compound  symmetry  case  method  result
Fe₃CoNi₂  Pmmm  external pressure of 5 GPa  DFT-PBE  electronic density of states near the Fermi level (within about 0.2 eV) 0.880 states/eV per atom; spin polarisation near the Fermi level -50.92 %; largest local magnetic moment (spin contribution) 2.614 Bohr magnetons
Ti₃MoRuCo  P4mm  -  MACE-MPA-0 (machine-learned potential)  bulk modulus B 178 GPa
ordered Na₀.₈Li₀.₂F  I4/mmm  (001) plane strained biaxially by +2%, remaining dimensions unchanged  DFT-PBE  mean NN distance 2.226 Å; minimum first-shell distance around Li 2.101 Å; d_max from Li to its first coordination shell 2.360 Å
Al2TaNbN4O2  P1  +2% biaxial strain in the (001) plane  DFT-PBE  energy difference ΔE with respect to the unstrained lattice 6.189 meV per atom; average of the two in-plane principal stresses (tension taken as positive) 3.122 GPa